Compound & Symmetry & Method & Calculated band gap Eg [eV] \\
\hline
IrRh3 & P-6m2 & DFT-LDA & 0.00 \\